- Nb5B6(010) [Cmmm]/Sr3SiO5(101) [P4/ncc]: r²SCAN+rVV10 minimum interfacial distance 1.94 angstrom, interfacial dipole 1.91 eV
- FePt(001) [P4/mmm]/InGaP2(112) [P-4m2] [zincblende (110)]: r²SCAN+rVV10 minimum interfacial distance 2.28 angstrom, interfacial dipole -0.0903 eV
- Fm-3m Au(100) on Pnnm In4Se3(010): r²SCAN+rVV10 minimum interfacial distance 2.58 angstrom, interfacial dipole 0.649 eV
- NbN(100) [Fm-3m]/Cu2MgSiSe4(010) [Pmn21]: r²SCAN+rVV10 minimum interfacial distance 1.90 angstrom, interfacial dipole -1.04 eV
- HfTe5(010) [Cmcm]/PoO2(111) [Fm-3m]: r²SCAN+rVV10 minimum interfacial distance 3.40 angstrom, interfacial dipole -0.607 eV
- Fe(110) [Im-3m]/CsCuO(110) [Cmcm]: r²SCAN+rVV10 minimum interfacial distance 3.54 angstrom, interfacial dipole 3.13 eV
- Au(111) [Fm-3m]/AgInTe2(110) [I-42d], lattice match 2: r²SCAN+rVV10 minimum interfacial distance 2.69 angstrom, interfacial dipole 0.630 eV
- NdCd(110) [Pm-3m]/FeSi(110) [P213]: r²SCAN+rVV10 minimum interfacial distance 2.62 angstrom, interfacial dipole -1.70 eV
- Bi2Ir2O7(111) [Fd-3m]/La2O2S(0001) [P-3m1]: r²SCAN+rVV10 minimum interfacial distance 2.16 angstrom, interfacial dipole 1.73 eV
- Pm-3m YAg(100) on Aea2 Si2CN4(100): r²SCAN+rVV10 minimum interfacial distance 2.39 angstrom, interfacial dipole -0.480 eV
- PtSn(10-11) [P63/mmc]/MoTe2(0001) [P63/mmc]: r²SCAN+rVV10 minimum interfacial distance 2.57 angstrom, interfacial dipole 0.505 eV
- NiGe(011) [Pnma]/BeO(10-10) [P63mc]: r²SCAN+rVV10 minimum interfacial distance 2.12 angstrom, interfacial dipole 0.726 eV
- Fm-3m Cu(111) on Pnnm CaBr2(010): r²SCAN+rVV10 minimum interfacial distance 2.58 angstrom, interfacial dipole -0.0387 eV
- P-3m1 Sb2Te(0001) on P-4m2 Ga2AsP(001) [zincblende (100)], fit 4: r²SCAN+rVV10 minimum interfacial distance 2.67 angstrom, interfacial dipole -0.211 eV
- ZnAs(001) [Pbca]/SiO2(10-10) [P3221]: r²SCAN+rVV10 minimum interfacial distance 1.86 angstrom
- Al(111) [Fm-3m]/Ba5Ta4O15(0001) [P-3m1]: r²SCAN+rVV10 minimum interfacial distance 1.91 angstrom, interfacial dipole 2.26 eV
- Pm(0001) [P63/mmc]/RuAs2(001) [Pnnm]: r²SCAN+rVV10 minimum interfacial distance 2.76 angstrom, interfacial dipole -1.42 eV
- Ti2N(110) [P42/mnm]/Ba2ZrO4(110) [I4/mmm]: r²SCAN+rVV10 minimum interfacial distance 2.04 angstrom
- Fd-3m HfW2(110) on P63mc AlN(11-20): r²SCAN+rVV10 minimum interfacial distance 2.02 angstrom, interfacial dipole 0.535 eV
- Au(100) [Fm-3m]/SrHfO3(010) [Pnma]: r²SCAN+rVV10 minimum interfacial distance 2.36 angstrom, interfacial dipole 1.23 eV
- Pt(100) [Fm-3m]/YInO3(10-10) [P63cm]: r²SCAN+rVV10 minimum interfacial distance 2.05 angstrom, interfacial dipole 1.84 eV
- Co(100) [Fm-3m]/BaTiO3(100) [P4mm]: r²SCAN+rVV10 minimum interfacial distance 1.96 angstrom, interfacial dipole -0.123 eV
- HfSiS(001) [P4/nmm]/ScPtSb(110) [F-43m]: r²SCAN+rVV10 minimum interfacial distance 2.50 angstrom, interfacial dipole 0.580 eV
- YB12(100) [Fm-3m]/YScO3(100) [Pnma]: r²SCAN+rVV10 minimum interfacial distance 1.42 angstrom, interfacial dipole 2.04 eV
- Fm-3m Al(111) on R-3 ZnPdF6(01-12): r²SCAN+rVV10 minimum interfacial distance 1.66 angstrom, interfacial dipole -3.91 eV
- Ag(100) [Fm-3m]/CdS(100) [F-43m], lattice match 2: r²SCAN+rVV10 minimum interfacial distance 2.70 angstrom, interfacial dipole -0.360 eV
- Ba2BiSbO6(01-12) [R-3]/AgAlO2(10-10) [P63/mmc]: r²SCAN+rVV10 minimum interfacial distance 2.31 angstrom
- R-3c Zr3O(0001) on R-3m MgAl2Se4(0001): r²SCAN+rVV10 minimum interfacial distance 2.69 angstrom, interfacial dipole 0.751 eV
- Pt(111) [Fm-3m]/Na2PtO2(011) [Immm]: r²SCAN+rVV10 minimum interfacial distance 2.87 angstrom, interfacial dipole 3.62 eV
- V3B4(110) [Immm]/MgTa2O6(100) [P42/mnm]: r²SCAN+rVV10 minimum interfacial distance 1.52 angstrom, interfacial dipole -0.819 eV
- Fm-3m Pt(111) on Imm2 SrSi6N8(100): r²SCAN+rVV10 minimum interfacial distance 2.04 angstrom, interfacial dipole 0.344 eV
- FeP2(001) [Pnnm]/SiO2(101) [P41212], lattice match 3: r²SCAN+rVV10 minimum interfacial distance 1.64 angstrom